Simulation summary

Formula	Functional	d(Al_ads–Co_surf), shortest [Å]	Minimum Al-Al bond length between adsorbate and surface [Å]	d(Cl_ads–Al_surf), shortest [Å]	d(H_ads–Co_surf), shortest [Å]	Length of the longest Al-Cl bond within the adsorbed species [Å]	Intra-adsorbate Al–H bond length [Å]
AlHCl2 on the Al/Co-terminated (110) surface of CoAl	rev-vdW-DF2	2.43	2.77	2.74	1.53	2.21	1.98